## Pb2InBr5 in #140
HSE06+D3 results
net magnetization: 0.00 μB/atom

## Hg2(OH)Cl in P21/m
r2SCAN+D4 results
net magnetization: 0.00 μB/atom

## CsBi2CuS4 in #36
r2SCAN+rVV10 results
net magnetization: 0.00 μB/atom

## CsAgAu2S2 in #12
r2SCAN+rVV10 results
net magnetization: 0.00 μB/atom

## PdGeS3 in #51
DFT-HSE06 results
net magnetization: 0.00 μB/atom

## BaB2O4 in R-3c
DFT-r2SCAN results
net magnetization: 0.00 μB/atom

## calcium dibromide in #62
DFT-r2SCAN results
net magnetization: 0.00 μB/atom

## samarium(III) oxyiodide in #129
r2SCAN+rVV10 results
remark: 4f moments left out
net magnetization: 0.00 μB/atom

## ThAl2C2 in P-3m1
vdW-DF-cx results
net magnetization: 0.00 μB/atom

## HgAsO3 in #146
DFT-r2SCAN results
net magnetization: 0.00 μB/atom

## RbMgSF in #119
r2SCAN+rVV10 results
net magnetization: 0.00 μB/atom

## Li3NbO4 in Fmm2
DFT-r2SCAN results
net magnetization: 0.00 μB/atom

## SrIrP in #109
DFT-r2SCAN results
net magnetization: 0.00 μB/atom

## LuCoRh2B2 in #65
r2SCAN+rVV10 results
net magnetization: 0.00 μB/atom

## Ca2MnZnSb2F2 in Pccm
DFT-r2SCAN results
net magnetization: 0.00 μB/atom

## Ti3O4 in I4/mmm
DFT-r2SCAN results
net magnetization: 0.00 μB/atom